Computed values

| Formula | Space group | Theory | Remark | Formation energy [eV/atom] |
|---|---|---|---|---|
| WTi2VO8 | Pm | r²SCAN | doubtful: it includes the strain energy of another functional's geometry | -2.8 |
| SbVS4 | P-6m2 | MACE-MPA-0 (machine-learned potential) | doubtful: it includes the strain energy of another functional's geometry | -0.3 |